Relaxed structures from a DFT study of a Si vacancy near the interface of SiO2 on Si(111)

They can include metastable forms and reference structures, such as a clean host or a free molecule. Learned potentials proposed many of the starting structures, and made any amorphous part.

A periodic cell (H6O85Si181), relaxed in r2SCAN:
272
Lattice="11.5491 0 0 0 13.3358 0 -0.2515 0.7446 30.4363" pbc="T T T"
Si 7.447 0.169 0.631
Si 9.513 3.591 0.589
Si 9.508 10.235 0.616
Si 11.336 0.215 0.746
Si 11.53 6.828 0.682
Si 3.696 6.951 0.743
Si 5.536 10.314 0.693
Si 1.899 3.402 0.772
Si 5.61 3.574 0.828
Si 7.583 6.817 0.839
Si 1.745 10.32 0.79
Si 3.529 0.289 1.074
Si 7.529 9.141 1.323
Si 7.596 2.441 1.371
Si 11.415 9.069 1.389
Si 9.386 12.454 1.421
Si 11.421 2.444 1.481
Si 1.862 5.691 1.471
Si 9.576 5.771 1.495
Si 3.665 9.186 1.537
Si 5.606 5.814 1.563
Si 5.542 12.49 1.555
Si 3.771 2.482 1.81
Si 1.495 12.372 1.94
Si 7.611 9.16 3.725
Si 11.47 9.172 3.732
Si 0.093 2.326 3.846
Si 7.711 2.529 3.761
Si 1.901 5.801 3.833
Si 9.654 5.775 3.837
Si 9.533 12.499 3.756
Si 5.672 5.908 3.895
Si 3.688 9.386 3.877
Si 5.701 12.541 3.89
Si 3.859 2.506 4.09
Si 0.108 11.51 4.158
Si 9.616 1.378 4.583
Si 0.03 4.612 4.632
Si 7.659 4.766 4.579
Si 9.563 8.049 4.56
Si 1.847 8.078 4.571
Si 5.653 8.182 4.611
Si 7.645 11.359 4.592
Si 2.084 1.114 4.712
Si 5.844 1.417 4.672
Si 3.808 4.76 4.733
Si 3.65 11.724 4.684
Si 0.085 11.475 6.684
Si 9.611 1.391 6.946
Si 7.685 4.752 6.939
Si 1.883 8.077 6.928
Si 9.597 8.085 6.924
Si 7.698 11.394 6.941
Si 1.927 1.388 7.03
Si 5.792 1.402 7.018
Si -0.009 4.718 6.976
Si 5.74 8.106 6.964
Si 3.835 11.451 7.006
Si 3.829 4.763 7.052
Si 9.693 10.34 7.622
Si -0.016 0.267 7.725
Si 9.597 3.621 7.727
Si -0.03 6.962 7.726
Si 7.667 6.981 7.737
Si 1.887 10.313 7.687
Si 3.855 0.312 7.846
Si 7.705 0.272 7.764
Si 1.907 3.627 7.786
Si 5.777 3.64 7.761
Si 3.813 6.996 7.76
Si 5.769 10.317 7.758
Si 9.644 10.317 10.034
Si -0.042 0.26 10.099
Si 7.688 0.268 10.115
Si 1.9 3.62 10.131
Si 5.78 3.632 10.104
Si 9.597 3.627 10.08
Si -0.019 6.963 10.09
Si 3.819 6.971 10.107
Si 7.669 6.972 10.106
Si 1.867 10.287 10.057
Si 5.755 10.306 10.114
Si 3.842 0.303 10.193
Si -0.045 2.499 10.86
Si 7.694 2.493 10.878
Si 3.85 2.554 10.904
Si 1.902 5.848 10.901
Si 5.736 5.848 10.896
Si 9.604 5.857 10.863
Si -0.04 9.175 10.912
Si 3.804 9.198 10.852
Si 7.708 9.211 10.859
Si 1.886 12.488 10.878
Si 5.767 12.51 10.945
Si 9.588 12.5 10.939
Si -0.046 2.5 13.21
Si 7.702 2.485 13.228
Si 3.857 2.569 13.245
Si 9.619 5.856 13.215
Si 3.795 9.185 13.198
Si 7.694 9.199 13.238
Si 1.868 12.464 13.227
Si 1.911 5.84 13.265
Si 5.726 5.826 13.258
Si -0.063 9.158 13.299
Si 5.751 12.506 13.306
Si 9.549 12.503 13.321
Si 1.922 1.392 13.839
Si 7.7 4.721 13.926
Si 5.738 8.079 13.918
Si 5.756 1.424 14.022
Si -0.023 4.719 14.009
Si 1.899 8.061 14.04
Si 3.805 11.381 14.029
Si 9.607 1.404 14.109
Si 9.549 8.037 14.119
Si -0.082 11.388 14.071
Si 3.804 4.757 14.18
Si 7.634 11.373 14.18
Si 1.949 1.359 16.125
Si 7.72 4.676 16.242
Si 5.715 8.062 16.242
Si 5.743 1.425 16.366
Si 0 4.725 16.362
Si 1.901 8.055 16.398
Si 3.763 11.359 16.381
Si 11.394 11.371 16.434
Si 9.624 1.419 16.507
Si 9.497 7.964 16.524
Si 3.795 4.746 16.625
Si 7.57 11.342 16.603
Si 3.821 13.603 17.035
Si 5.826 3.654 17.148
Si 1.789 10.289 17.106
Si 0.085 13.633 17.062
Si 1.831 3.465 17.151
Si 9.637 3.69 17.239
Si 7.461 6.806 17.15
Si -0.02 6.94 17.165
Si 7.629 13.649 17.179
Si 3.873 7.061 17.289
Si 5.579 10.162 17.281
Si 9.5 10.178 17.32
H 3.771 13.649 18.515
O 0.549 0.467 18.646
O 1.531 3.01 18.73
O 6.907 6.489 18.7
O 1.68 10.32 18.741
O 7.432 0.514 18.806
O 6.175 3.883 18.756
O 9.75 3.915 18.882
O 4.152 7.44 18.896
O 5.28 9.839 18.896
O 9.522 9.973 18.971
Si 1.192 1.651 19.549
Si 0.2 6.824 19.496
Si 6.574 5.188 19.642
H 1.25 5.843 19.859
Si 4.566 8.711 19.853
O 10.294 6.273 20.054
O 0.631 8.287 20.11
Si 9.539 4.832 20.216
Si 1.645 9.562 20.161
O 7.937 11.676 20.164
Si 8.014 13.287 20.188
O 2.523 1.105 20.282
Si 8.891 10.39 20.402
O 9.539 13.77 20.362
O 7.946 4.944 20.456
O 3.174 9.186 20.53
O 0.109 1.933 20.711
O 5.319 5.362 20.665
O 5.562 8.436 21.125
O 8.013 9.225 21.094
O 1.141 10.637 21.247
O 7.187 0.539 21.414
Si 10.648 0.895 21.434
O 10.068 10.747 21.427
O 10.117 4.157 21.546
O 4.733 1.423 21.571
Si 3.133 1.478 21.721
O -0.108 12.915 21.924
Si -0.1 11.303 22.019
Si 6.72 9.107 22.066
O 2.654 2.968 22.157
Si 5.179 5.471 22.275
Si 5.99 0.872 22.408
O 1.384 6.8 22.581
O 6.285 10.563 22.616
O 10.023 1.763 22.658
O 6.628 6.026 22.709
O 3.934 6.417 22.739
Si 10.393 3.336 22.895
O 2.613 13.783 22.867
H 0.594 7.2 22.951
O 5.081 4.058 23.061
O 5.527 12.918 23.227
O 0.374 3.48 23.309
O 6.517 1.945 23.482
O 7.085 8.342 23.471
Si 1.944 3.399 23.556
Si 2.554 6.335 23.606
O -0.005 10.865 23.558
Si 6.009 11.536 23.869
Si 6.98 6.833 24.048
O 9.584 3.948 24.135
O 2.443 4.81 24.102
Si 5.896 3.242 24.191
Si 2.231 0.705 24.431
O 2.287 2.295 24.684
O 8.361 6.262 24.702
O 0.717 13.587 24.713
O 4.8 11.037 24.81
O 7.306 11.755 24.83
O 7.124 4.01 24.883
H 9.833 13.04 24.876
O 2.396 7.173 24.993
Si 0.701 10.572 24.967
O 2.282 10.869 24.957
Si 8.565 4.688 25.114
O 5.727 6.564 25.072
O 0.555 9.005 25.272
O 4.871 2.875 25.388
O 3.289 13.246 25.36
Si 3.527 11.659 25.589
Si 11.069 13.024 25.652
Si 1.463 7.935 26.071
O -0.007 11.518 26.07
Si 7.548 11.944 26.423
O 9.035 4.532 26.654
Si 5.649 6.22 26.663
O 8.927 11.195 26.825
O 7.624 13.503 26.839
O 0.344 7.093 26.914
Si 5.024 3.183 26.971
O 10.87 13.911 26.979
O 5.67 4.665 27.094
O 6.975 6.951 27.178
O 2.437 8.615 27.177
O 3.748 11.45 27.18
O 4.295 6.792 27.302
O 6.358 11.276 27.261
O 5.957 2.051 27.613
O 3.662 3.105 27.807
O 10.619 9.315 27.811
O 1.529 1.695 27.879
O 10.917 3.08 27.865
Si 7.306 1.274 27.97
O 8.49 2.341 28.013
Si 9.411 3.652 27.961
O 9.443 6.991 27.994
Si 10.887 7.715 28.031
Si 3.725 8.111 28.02
O 4.887 9.226 27.99
Si 5.01 10.835 27.995
Si -0.062 1.575 28.072
Si 9.282 10.209 28.055
O 8.042 9.172 28.219
Si 7.953 7.56 28.269
Si 2.589 2.469 28.818
O 9.258 4.451 29.365
O 9.396 11.088 29.404
O 7.15 13.961 29.439
O 11.162 0.97 29.537
O -0.024 7.476 29.489
O 3.332 7.773 29.538
O 5.05 11.338 29.518
O 1.912 3.719 29.623
O 7.315 7.154 29.679
H 5.188 4.337 29.784
H 1.559 11.309 29.754
O 3.125 1.338 29.872

A periodic cell (H6O85Si181, charge +1, net moment 1 μB), relaxed in r2SCAN:
272
Lattice="11.5491 0 0 0 13.3358 0 -0.2515 0.7446 30.4363" pbc="T T T"
H 1.826 11.615 0.248
Si 9.546 3.724 0.521
Si 7.598 0.295 0.616
Si 11.136 0.491 0.608
Si 3.922 0.532 0.738
Si 1.987 3.534 0.672
Si 0.08 7.042 0.729
Si 3.714 7.091 0.733
Si 9.581 10.284 0.654
Si 5.588 10.364 0.683
Si 5.689 3.738 0.764
Si 7.629 6.911 0.831
Si 7.649 2.556 1.365
Si 11.491 2.621 1.422
Si 7.585 9.206 1.354
Si 1.908 5.793 1.468
Si 9.651 5.91 1.477
Si 1.828 10.812 1.51
Si 5.697 12.533 1.51
Si 9.5 12.47 1.502
Si 5.644 5.945 1.572
Si 3.701 9.313 1.603
Si 11.525 9.289 1.565
Si 3.856 2.616 1.711
Si 1.84 12.196 3.618
Si 7.643 2.447 3.759
Si 11.485 2.437 3.789
Si 1.876 5.75 3.835
Si 9.588 5.756 3.826
Si 7.614 9.121 3.759
Si 5.683 5.778 3.898
Si 3.811 9.089 3.925
Si 11.427 9.075 3.896
Si 9.553 12.446 3.856
Si 5.676 12.462 3.865
Si 3.781 2.432 3.991
Si 1.833 1.181 4.467
Si 5.741 1.336 4.649
Si 9.55 1.343 4.589
Si 11.502 4.647 4.628
Si 7.64 4.658 4.583
Si 1.845 7.981 4.625
Si 9.504 7.973 4.625
Si 7.612 11.326 4.604
Si 11.462 11.296 4.646
Si 3.768 4.668 4.708
Si 5.734 7.994 4.662
Si 3.765 11.312 4.664
Si 1.839 1.259 6.888
Si 7.641 4.668 6.95
Si 5.727 1.328 6.997
Si 9.556 1.336 6.957
Si -0.057 4.654 6.977
Si 3.779 4.666 7.034
Si 1.853 7.984 6.976
Si 5.72 8.005 7.01
Si 9.536 7.989 6.989
Si 3.772 11.337 7.014
Si 7.63 11.324 6.968
Si 11.468 11.329 6.992
Si 1.851 3.501 7.722
Si 9.554 3.556 7.744
Si 3.777 0.227 7.768
Si 7.643 0.207 7.76
Si 11.463 0.21 7.765
Si 5.726 3.557 7.756
Si 3.78 6.894 7.777
Si 7.625 6.877 7.794
Si 11.477 6.882 7.76
Si 1.838 10.206 7.761
Si 5.705 10.228 7.78
Si 9.547 10.213 7.774
Si 1.855 3.53 10.089
Si 5.735 3.558 10.103
Si 9.557 3.562 10.096
Si -0.058 6.889 10.119
Si 3.784 6.888 10.123
Si 1.834 10.203 10.113
Si 5.709 10.23 10.135
Si 9.555 10.224 10.139
Si 7.636 13.543 10.114
Si 11.46 13.549 10.129
Si 3.778 13.567 10.139
Si 7.627 6.888 10.155
Si -0.084 2.444 10.881
Si 7.65 2.428 10.884
Si 3.801 2.476 10.883
Si 1.865 5.758 10.893
Si 5.692 5.764 10.92
Si 9.568 5.784 10.891
Si -0.085 9.099 10.947
Si 3.769 9.114 10.882
Si 7.634 9.123 10.928
Si 1.84 12.424 10.879
Si 5.708 12.449 10.926
Si 9.533 12.442 10.952
Si 7.666 2.428 13.234
Si -0.077 2.453 13.227
Si 3.817 2.51 13.233
Si 9.585 5.796 13.237
Si 3.766 9.119 13.221
Si 1.832 12.412 13.226
Si 1.88 5.771 13.263
Si 5.689 5.761 13.279
Si -0.096 9.097 13.325
Si 7.641 9.135 13.289
Si 5.709 12.456 13.296
Si 9.507 12.455 13.331
Si 1.888 1.337 13.845
Si 7.665 4.661 13.938
Si 5.716 1.372 14.018
Si -0.052 4.668 14.025
Si 1.87 7.994 14.046
Si 5.697 8.01 13.957
Si 3.769 11.327 14.02
Si 9.576 1.355 14.115
Si 9.514 7.979 14.134
Si 11.431 11.339 14.066
Si 3.769 4.693 14.188
Si 7.592 11.326 14.192
Si 1.929 1.322 16.13
Si 7.694 4.634 16.252
Si 5.694 8.02 16.274
Si 5.712 1.391 16.361
Si -0.019 4.691 16.373
Si 1.886 8.01 16.403
Si 3.74 11.321 16.367
Si 11.374 11.341 16.425
Si 9.607 1.386 16.511
Si 9.48 7.921 16.528
Si 3.773 4.711 16.638
Si 7.551 11.313 16.621
Si 3.798 13.56 17.032
Si 1.766 10.251 17.088
Si 0.068 13.6 17.073
Si 1.813 3.432 17.151
Si 5.801 3.618 17.163
Si 9.617 3.658 17.241
Si 7.452 6.768 17.16
Si -0.035 6.907 17.171
Si 7.606 13.63 17.172
Si 3.853 7.031 17.319
Si 5.555 10.137 17.279
Si 9.494 10.137 17.311
H 3.752 13.59 18.513
O 1.516 2.985 18.729
O 6.922 6.45 18.715
O 1.649 10.291 18.72
O 0.538 13.774 18.656
O 7.415 0.542 18.795
O 6.146 3.853 18.771
O 9.728 3.897 18.88
O 4.133 7.429 18.923
O 5.233 9.841 18.893
O 9.566 9.911 18.959
Si 0.153 6.82 19.504
Si 1.19 1.625 19.551
Si 6.564 5.155 19.654
H 1.184 5.832 19.901
Si 4.526 8.721 19.862
O 10.227 6.285 20.025
O 7.986 11.663 20.028
O 0.583 8.284 20.114
Si 1.602 9.557 20.15
Si 8.026 13.268 20.145
Si 9.519 4.823 20.208
O 2.537 1.092 20.267
O 9.533 13.793 20.347
Si 8.903 10.375 20.36
O 7.926 4.885 20.482
O 3.127 9.181 20.532
O 0.122 1.915 20.722
O 5.306 5.372 20.664
O 5.519 8.503 21.147
O 7.976 9.252 21.054
O 1.105 10.656 21.216
Si 10.63 0.905 21.438
O 10.038 10.747 21.428
O 7.188 13.735 21.41
O 4.775 1.41 21.531
O 10.17 4.181 21.521
Si 3.176 1.477 21.689
Si 6.697 9.192 22.045
Si -0.127 11.305 22.012
O -0.151 12.919 21.95
O 2.719 2.974 22.126
Si 5.178 5.529 22.269
Si 6.036 0.891 22.382
O 10 1.797 22.645
O 1.371 6.85 22.597
O 6.303 10.673 22.585
O 6.619 6.126 22.674
O 3.925 6.461 22.737
O 2.665 13.787 22.846
Si 10.437 3.357 22.867
H 0.587 7.255 22.973
O 5.105 4.128 23.077
O 6.644 2.048 23.319
O 0.426 3.411 23.271
O 5.565 13.031 23.337
Si 1.996 3.4 23.519
O 7.075 8.449 23.457
O -0.003 10.85 23.547
Si 2.546 6.362 23.601
Si 6.037 11.6 23.878
Si 7.001 6.932 24.004
Si 6.009 3.286 24.111
O 9.692 4.049 24.111
O 2.441 4.827 24.066
Si 2.284 0.726 24.403
O 8.408 6.371 24.614
O 2.376 2.315 24.66
O 0.755 13.637 24.664
O 7.217 4.092 24.791
O 4.83 11.064 24.807
H 9.86 13.087 24.824
O 2.301 10.891 24.931
O 7.336 11.778 24.851
Si 8.636 4.806 25.033
O 2.397 7.166 25.012
Si 0.72 10.597 24.953
O 5.78 6.661 25.063
O 5.062 2.808 25.334
O 0.585 9.036 25.297
O 3.304 13.261 25.366
Si 3.545 11.674 25.575
Si 11.103 13.076 25.59
O 0.018 11.576 26.036
Si 1.498 7.964 26.086
Si 7.549 12.039 26.434
O 9.084 4.707 26.59
Si 5.732 6.276 26.64
O 7.555 13.615 26.803
O 10.909 0.663 26.903
Si 5.082 3.245 26.885
O 8.948 11.361 26.893
O 5.774 4.704 27.002
O 0.385 7.163 26.982
O 7.068 6.988 27.168
O 2.511 8.639 27.16
O 3.756 11.452 27.17
O 4.383 6.806 27.331
O 6.376 11.365 27.292
O 3.607 3.305 27.523
O 5.897 2.143 27.738
O 8.464 2.486 27.839
O 10.922 3.195 27.777
O 10.638 9.418 27.753
Si 7.303 1.394 27.94
O 1.531 1.768 27.921
Si 9.412 3.777 27.864
Si -0.069 1.692 27.979
Si 3.795 8.139 28.005
O 4.96 9.252 27.962
Si 5.029 10.864 27.981
O 9.504 7.09 28.108
Si 10.934 7.842 28.066
Si 9.311 10.303 28.055
O 8.071 9.261 28.188
Si 7.992 7.648 28.275
Si 2.671 2.651 28.642
O 9.247 4.516 29.305
O 7.326 0.751 29.431
O 11.021 1.108 29.442
O 1.993 3.846 29.527
O 0.041 7.73 29.536
O 3.385 7.835 29.531
O 9.475 11.102 29.453
O 5.03 11.338 29.52
O 3.504 1.59 29.572
H 5.273 4.458 29.719
O 7.302 7.267 29.672

A periodic cell (H6O85Si181, charge +1, net moment 1 μB), relaxed in r2SCAN:
272
Lattice="11.5491 0 0 0 13.3358 0 -0.2515 0.7446 30.4363" pbc="T T T"
Si 9.385 3.61 0.529
Si 7.538 0.185 0.648
Si 11.352 0.243 0.667
Si 3.698 6.891 0.729
Si 11.533 6.864 0.718
Si 1.795 10.217 0.665
Si 9.532 10.232 0.659
Si 5.564 10.326 0.668
Si 1.873 3.435 0.843
Si 7.54 6.796 0.836
Si 3.713 0.37 0.868
Si 5.435 3.485 1.074
Si 7.534 9.127 1.328
Si 7.517 2.436 1.425
Si 11.333 2.49 1.389
Si 1.777 12.473 1.38
Si 1.847 5.707 1.528
Si 9.557 5.781 1.464
Si 3.712 9.132 1.481
Si 11.442 9.104 1.465
Si 9.468 12.445 1.473
Si 5.622 12.5 1.531
Si 5.582 5.765 1.61
Si 3.549 2.362 2.094
Si 11.219 2.571 3.709
Si 7.587 9.122 3.732
Si 1.795 12.356 3.718
Si 7.543 2.475 3.796
Si 9.56 5.759 3.812
Si 11.455 9.111 3.81
Si 3.742 9.156 3.832
Si 9.5 12.464 3.818
Si 1.872 5.773 3.877
Si 5.631 5.798 3.933
Si 5.673 12.491 3.875
Si 3.49 2.317 4.466
Si 9.474 1.352 4.623
Si 7.616 4.695 4.613
Si 1.84 8.024 4.621
Si 9.524 8.017 4.586
Si 5.679 8.054 4.639
Si 7.599 11.333 4.611
Si 3.742 11.4 4.635
Si 11.435 11.355 4.597
Si 5.661 1.351 4.73
Si 11.504 4.681 4.664
Si 3.742 4.66 4.787
Si 2.132 1.523 6.695
Si -0.027 11.417 6.94
Si 9.635 1.404 6.961
Si -0.025 4.717 7.006
Si 7.674 4.738 6.969
Si 1.883 8.062 6.971
Si 5.744 8.097 6.989
Si 9.581 8.066 6.956
Si 3.797 11.411 6.992
Si 7.667 11.379 6.968
Si 5.836 1.378 7.052
Si 3.835 4.792 7.095
Si 0.112 0.358 7.569
Si 3.868 0.31 7.764
Si 7.749 0.253 7.786
Si 1.924 3.629 7.766
Si 5.77 3.625 7.783
Si 9.589 3.621 7.758
Si -0.039 6.956 7.756
Si 3.823 7.012 7.801
Si 7.66 6.965 7.772
Si 1.87 10.284 7.751
Si 5.735 10.309 7.777
Si 9.602 10.297 7.756
Si 0.026 0.311 10.005
Si 3.828 0.3 10.138
Si 7.702 0.265 10.127
Si 1.904 3.607 10.121
Si 5.784 3.625 10.123
Si 9.599 3.626 10.105
Si -0.021 6.957 10.116
Si 3.824 6.97 10.14
Si 7.667 6.965 10.138
Si 1.871 10.273 10.105
Si 5.743 10.299 10.132
Si 9.606 10.294 10.12
Si -0.034 2.504 10.867
Si 3.85 2.541 10.893
Si 7.698 2.489 10.895
Si 1.906 5.838 10.902
Si 5.737 5.839 10.921
Si 9.603 5.854 10.887
Si -0.045 9.165 10.944
Si 3.805 9.192 10.893
Si 7.678 9.198 10.915
Si 1.892 12.496 10.866
Si 5.762 12.514 10.923
Si 9.635 12.525 10.896
Si -0.037 2.501 13.218
Si 7.708 2.484 13.242
Si 3.859 2.564 13.241
Si 9.621 5.856 13.235
Si 3.8 9.182 13.23
Si 1.872 12.473 13.219
Si 1.916 5.834 13.269
Si 5.729 5.823 13.279
Si -0.06 9.154 13.323
Si 7.682 9.195 13.277
Si 5.748 12.513 13.293
Si 9.577 12.52 13.294
Si 1.928 1.394 13.846
Si 7.704 4.719 13.942
Si 5.758 1.425 14.024
Si -0.017 4.72 14.017
Si 5.736 8.073 13.952
Si 3.807 11.387 14.029
Si 9.619 1.407 14.115
Si 9.548 8.037 14.137
Si 1.902 8.055 14.053
Si -0.072 11.394 14.067
Si 3.807 4.751 14.186
Si 7.646 11.39 14.163
Si 1.96 1.365 16.13
Si 7.725 4.679 16.256
Si 5.721 8.061 16.267
Si 5.747 1.431 16.367
Si 0.007 4.73 16.368
Si 1.906 8.055 16.409
Si 3.766 11.367 16.38
Si 11.403 11.382 16.427
Si 9.636 1.424 16.513
Si 9.503 7.966 16.535
Si 3.8 4.75 16.632
Si 7.581 11.358 16.598
Si 3.829 13.607 17.038
Si 1.791 10.294 17.106
Si 0.098 13.64 17.07
Si 1.838 3.472 17.154
Si 5.83 3.658 17.158
Si 9.645 3.695 17.243
Si 7.472 6.809 17.169
Si -0.014 6.944 17.172
Si 7.637 13.664 17.181
Si 3.876 7.066 17.303
Si 5.585 10.173 17.277
Si 9.514 10.186 17.311
H 3.784 13.649 18.518
O 0.573 0.472 18.65
O 1.537 3.021 18.73
O 6.925 6.486 18.717
O 1.666 10.33 18.738
O 7.441 0.55 18.804
O 6.174 3.885 18.764
O 9.756 3.922 18.882
O 4.154 7.451 18.907
O 5.273 9.858 18.89
O 9.559 9.981 18.958
Si 0.191 6.833 19.505
Si 1.216 1.658 19.553
Si 6.579 5.186 19.657
H 1.231 5.847 19.877
Si 4.56 8.733 19.854
O 10.274 6.293 20.042
O 0.625 8.297 20.112
O 7.967 11.693 20.106
Si 9.543 4.84 20.216
Si 1.636 9.575 20.161
Si 8.04 13.301 20.173
O 2.562 1.127 20.268
O 9.562 13.793 20.345
Si 8.906 10.405 20.378
O 7.949 4.924 20.471
O 3.166 9.205 20.524
O 0.142 1.932 20.722
O 5.315 5.375 20.666
O 5.554 8.472 21.127
O 8.005 9.249 21.053
O 1.133 10.648 21.249
Si 10.661 0.907 21.434
O 10.061 10.757 21.429
O 7.226 13.845 21.425
O 4.786 1.433 21.549
O 10.164 4.179 21.533
Si 3.187 1.494 21.703
O -0.113 12.921 21.936
Si 6.724 9.156 22.041
Si -0.106 11.309 22.026
O 2.712 2.98 22.152
Si 5.181 5.512 22.276
Si 6.036 0.894 22.407
O 10.029 1.787 22.647
O 1.375 6.789 22.579
O 6.299 10.621 22.582
O 6.632 6.091 22.674
O 3.93 6.445 22.751
O 2.677 13.788 22.844
Si 10.436 3.351 22.879
H 0.57 7.163 22.944
O 5.106 4.104 23.072
O 0.42 3.448 23.291
O 5.567 12.974 23.278
O 6.577 1.999 23.44
O 7.105 8.406 23.449
Si 1.99 3.399 23.549
Si 2.545 6.344 23.612
O -0.015 10.861 23.564
Si 6.025 11.558 23.864
Si 7.014 6.892 24.007
O 9.657 4.003 24.121
O 2.46 4.816 24.108
Si 5.958 3.284 24.169
Si 2.276 0.705 24.399
O 8.41 6.329 24.638
O 0.752 13.591 24.638
O 2.346 2.293 24.675
O 7.186 4.073 24.832
O 4.803 11.041 24.782
O 7.318 11.73 24.843
H 9.848 13.117 24.891
O 5.778 6.612 25.046
O 2.352 7.179 25
Si 0.693 10.595 24.978
O 2.279 10.864 24.953
Si 8.618 4.761 25.062
O 0.533 9.036 25.324
O 4.975 2.896 25.395
O 3.298 13.237 25.361
Si 3.533 11.649 25.573
Si 11.115 13.089 25.617
Si 1.438 7.943 26.091
O 0 11.577 26.064
Si 7.508 11.93 26.439
O 9.073 4.645 26.613
Si 5.713 6.281 26.634
O 10.998 0.7 26.912
O 0.316 7.113 26.949
O 8.915 11.261 26.895
O 7.45 13.49 26.853
Si 5.065 3.278 26.962
O 5.786 4.729 27.078
O 7.014 7.068 27.145
O 2.429 8.589 27.206
O 6.348 11.162 27.236
O 3.749 11.422 27.167
O 4.336 6.814 27.255
O 5.901 2.139 27.734
O 8.486 2.355 27.746
O 3.622 3.34 27.671
O 10.612 9.351 27.82
Si 7.274 1.33 27.943
O 10.908 3.182 27.883
Si 9.37 3.688 27.88
Si 3.711 8.064 28.039
Si 4.995 10.815 28.005
Si -0.05 1.681 28.07
O 1.553 1.801 28.062
O 9.442 7.026 28.112
Si 10.886 7.757 28.073
O 4.832 9.216 28.132
Si 9.292 10.257 28.101
Si 7.945 7.61 28.309
O 8.059 9.222 28.327
Si 2.695 2.672 28.797
O 9.066 4.4 29.314
O 7.289 0.738 29.45
O 10.993 1.034 29.467
O 0.003 7.562 29.531
O 3.314 7.602 29.53
O 9.456 11.12 29.459
O 5.076 11.403 29.505
H 1.556 10.918 29.608
O 3.537 1.645 29.741
O 2.013 3.846 29.705
O 7.226 7.16 29.673
H 4.85 4.15 30.059
